crystal  symmetry  functional  plasma frequency [eV]  rms Fermi velocity [×10⁵ m/s]  resistivity times mean free path [×10⁻¹⁶ Ω m²]  lowest plasma frequency [eV]  highest plasma frequency [eV]  resistivity times mean free path along best axis [×10⁻¹⁶ Ω m²]
orthorhombic SrNiZn₂ intermetallic  Cmcm, #63  DFT-r2SCAN  4.51  5.33  14.2  3.02  5.25  11.6
triclinic Ni₇IrZn₄ intermetallic  P-1, #2  DFT-r2SCAN  2.98  2.28  13.9  2.65  3.33  11.7
tetragonal titanium vanadium hydride (TiVH₄)  P4/mmm, #123  DFT-r2SCAN  3.56  3.61  14.5  2.62  3.94  11.7
tetragonal Sc₄ZrCu intermetallic  P4/mmm, #123  DFT-r2SCAN  2.90  2.38  15.9  1.99  3.27  13.3
monoclinic Mg₂Cu₂Ga₃ intermetallic  C2/m, #12  DFT-r2SCAN  6.77  10.8  12.2  6.45  6.97  11.3
monoclinic Y₆CTe₃Se₂  C2/m, #12  r²SCAN+rVV10  3.17  4.87  24.6  2.34  3.54  20.0
tetragonal LaAl₆ intermetallic  P4/nbm, #125  DFT-r2SCAN  3.91  8.96  31.4  2.41  4.48  25.1
CaMg5Ga2  Immm  DFT-r2SCAN  4.67  7.37  17.3  4.48  4.97  15.3
ZrRhP  Pnma  DFT-r2SCAN  0.97  2.84  164  0.94  1.03  154
Zr5Ge3B  P63/mcm  DFT-r2SCAN  2.79  2.93  20.3  2.00  3.91  11.1
hexagonal gadolinium palladium antimonide (GdPdSb)  P6₃mc, #186  DFT-r2SCAN  1.14  3.20  157  0.93  1.24  151
monoclinic Ca₃Zn₂In₄ intermetallic  C2/m, #12  DFT-r2SCAN  3.37  6.11  29.4  2.82  4.13  19.5
CuAl2  I41/amd  DFT-r2SCAN  7.32  9.94  9.74  5.44  8.09  8.19
rhombohedral Mg₄PdAg₂In intermetallic  R-3m, #166  DFT-r2SCAN  7.28  11.7  11.1  6.98  7.42  10.7
tetragonal tungsten boride (W₃B₂)  P4/mbm, #127  DFT-r2SCAN  6.05  6.32  9.26  5.49  6.31  8.89
rhombohedral manganese telluride (Mn₃Te₈)  R-3, #148  r²SCAN+rVV10  2.18  3.66  41.5  2.16  2.18  41.3